{"compound": "CaTiO3", "space_group": "Pm-3m", "system": "on the lattice of PbTiO3", "method": "GW (G₀W₀@LDA)", "theoretical minimum direct band gap [eV]": 3.802, "lab value": "unstrained CaTiO3 (orthorhombic perovskite, Pnma): smallest direct gap 3.5 eV (Gamma-Gamma, approximate)"}
{"compound": "MgZn2Se3", "space_group": "Imm2, No. 44", "system": "ε_[001] = +1.5%, uniaxial", "method": "DFT-PBEsol", "theoretical minimum direct band gap [eV]": 1.584}
{"compound": "Mg2PCl", "space_group": "R3m, No. 160", "method": "HSE06@PBE", "theoretical minimum direct band gap [eV]": 1.028}
{"compound": "zinc-blende silicon carbide", "system": "(111) biaxial strain, ε = +2%", "method": "hybrid DFT (HSE06)", "theoretical minimum direct band gap [eV]": 5.624, "lab value": "unstrained SiC (3C, F-43m): smallest direct gap 6.0 eV (298 K)"}